Computed values

Q: What does DFT (PBE) give for InBN$_{2}$ [P$\bar{4}$m2]?
A: The volume per atom is 10.2 A^3/atom.

Q: What does DFT (PBEsol) give for a 2D sheet of Ge$_{2}$PBr (-1% biaxial strain in its plane)?
A: The lowest ω$_{opt}$(Γ) (< 0 if imaginary) is 44.06 cm-1.

Q: What does MACE-MPA-0 (machine-learned potential) give for TaHfN [P4/nmm]?
A: The formation energy is -0.81 eV per atom.

Task: estimate the PBE0@PBE result for alpha-quartz silica [P3$_{2}$21].
Answer: calculated energy band gap 8.44 eV
In experiments on it, the band gap is 9.0 eV (quartz, approximate).